DFT results

With optB86b-vdW, we obtain for AgAuS2 (space group C2/m) a calculated electronic band gap of 0.00 eV.
Calculations on alpha-quartz silicon dioxide with MPB, on r²SCAN with the gap of HSE06 yield a minimum wavelength for anomalous GVD in a waveguide of 713 nm.
With r²SCAN+rVV10, we obtain for ZnAl2 (space group P4/nmm) an atomic volume of 15.3 Å³ per atom.
Calculations on Cu3In2GaO6 (space group P63/mcm) (temperature: 300, grain: 50, mass of: Ga, mass: 114.8) with Boltzmann equation in r²SCAN+U, with Ga's mass set to 114.8 yield a κ_C/(κ_P + κ_C) at T = 300 K (phonon BTE, r2SCAN+U, mass substitution on one element) of 3.22 %, a 4ph share of the total scattering rate of heat-carrying phonons at 300 K (r2SCAN+U phonon BTE, mass substitution on one element) of 16.1 %, a mean free path Λ_50 at which the normalised cumulative κ_lat reaches 0.5 (r²SCAN+U BTE, one element's mass modified, T = 300 K) of 130.0 nm, a κ_lat(300 K) along the a axis from the BTE with r2SCAN+U force constants and mass substitution on one element of 16.71 W m⁻¹ K⁻¹, a b-axis lattice thermal conductivity κ_l at T = 300 K from Boltzmann transport theory in r2SCAN+U, with one element assigned a different mass of 16.71 W m⁻¹ K⁻¹ and a κ_L along c at 300 K (r2SCAN+U BTE, modified mass for one element) of 14.60 W m⁻¹ K⁻¹.
With r²SCAN+U, we obtain for GdCuO₂ (gadolinium copper oxide) (space group R3̄m) a bulk modulus of 121 GPa.
With HSE06, we obtain for In₃AlN₄ (indium aluminum nitride) (space group I4̄2m) a calculated electronic band gap of 1.51 eV.
Calculations on the Re-Cu-Al compound ReCuAl₂ (space group I4̄m2) with r2SCAN yield a shear modulus of 90 GPa and a Young's modulus E of 233 GPa.
With HSE06, we obtain for Ag₂GaVO₂(AsO₄)₂ (space group Pna2₁) a calculated lowest direct bandgap of 3.09 eV.
With r2SCAN, we obtain for Mn₃Fe₄Co₈Ge (manganese iron cobalt germanide) (space group Pm3̄m) a formation enthalpy of -0.21 eV/atom.
Calculations on BaZn₄Sc₂O₈ (barium zinc scandium oxide) (space group P2/m) with r2SCAN yield a formation enthalpy of -2.49 eV/atom.
With PBEsol, we obtain for the (100) facet of ScTiN₂ (scandium titanium nitride) (space group I4₁/amd) an electron work function of 2.58 eV.
With r²SCAN+rVV10, we obtain for Cs₃RbPb₂Ge₂ (cesium rubidium lead germanide) (space group C2) a BTE-calculated LTC along the a axis at 300 K using r2SCAN of 0.19 W m⁻¹ K⁻¹, a BTE-calculated b-direction phonon thermal conductivity κ_ph at 300 K in r2SCAN of 0.19 W m⁻¹ K⁻¹, a lattice thermal conductivity along the c axis at 300 K (BTE, r2SCAN) of 0.21 W m⁻¹ K⁻¹, a phonon mean free path at 50% cumulative lattice thermal conductivity at 300 K (BTE, r2SCAN) of 12.8 nm, an isotropic average of the lattice thermal conductivity tensor at 300 K without isotopic disorder (phonon Boltzmann equation, r2SCAN meta-GGA) of 0.20 W m⁻¹ K⁻¹ and a Γ_4ph/Γ_total of heat-carrying phonons at 300 K (r2SCAN, BTE) of 16.4 %.
With r2SCAN, we obtain for the (102̄) facet of RuP₄ (ruthenium tetraphosphide) (space group C2/c) a valence band maximum below the vacuum level of 5.24 eV.
Calculations on Al₃SiCN₃ (space group P3m1) with r2SCAN yield a bulk modulus of 213 GPa.
Calculations on LiNdTe₅Se (space group P2₁/m) with vdW-DF3-opt2 yield a crystal density of 6.19 g/cm³, a formation energy with respect to competing phases of 75 meV per atom and a D(E_F) of 0.15 per eV per atom.
With r²SCAN+U, we obtain for Zn₆NiO₈ (zinc nickel oxide) (space group Fm3̄m) an atomic volume of 10.1 Å³ per atom.
Calculations on (NO₂)W₂F₁₃ (space group P1̄) with r²SCAN+rVV10 yield a magnetization M of 0.00 μB per atom.
Calculations on NiPt₃Zn₂H₂ (nickel platinum zinc hydride) (space group P3̄m1) with r2SCAN yield an atomic volume of 11.2 Å³ per atom.
With r2SCAN, we obtain for the (331) facet of K₂RuSnH₆ (potassium ruthenium tin hydride) (space group Fm3̄m) (remark: perhaps lowered by a distortion) a γ_surf of 0.30 J m⁻².
Calculations on SrErAl₃SiO₃N₄ (space group P6₃mc) with G₀W₀@r²SCAN (remark: 4f levels left out) yield a min. E_g^dir (G0W0, r2SCAN start) of 4.34 eV and an E_g,dir − E_g (G0W0 on r2SCAN) of 0.00 eV.
With r²SCANh, we obtain for Mg₂Ti₃O₈ (magnesium titanium oxide) (space group P31c) a calculated lowest direct bandgap of 4.38 eV, a crystal density of 3.76 g/cm³ and a formation energy with respect to competing phases of 49 meV per atom.
With r²SCAN+rVV10, we obtain for AgCuHgSiTe₄ (space group I4̄) an atomic volume of 29.2 Å³ per atom.
Calculations on Y₂O₂Te (yttrium oxytelluride) (space group P3̄m1) with r²SCAN, of the electrons alone, at long wavelengths yield a double refraction of 0.026 and a refractive index (RI) of 2.439.
With AMSET without the carriers' screening of phonons (r²SCAN's bands fitted to HSE06's, with spin-orbit coupling), we obtain for BaSe₃ (barium triselenide) (space group P4̄2₁m) (temperature: 600, bands: hse06, carriers: electrons, doping: 19) an AMSET electron drift mobility at T = 600 K of 11 cm²/(V s), a μ_e (AMSET, 600 K, second-best axis) of 12 cm²/(V s), a relative contribution of polar optical phonons to electron scattering in the pure crystal at 600 K of 98 %, a 1/τ_POP (electrons, pure crystal, 600 K) of 253.5 per ps, an AMSET carrier mobility at an n-type doping level of 10¹⁹ cm⁻³ and T = 600 K of 10 cm²/(V s) and an electrical conductivity at an electron concentration of 10¹⁹ cm⁻³ and 600 K (AMSET) of 16 S/cm.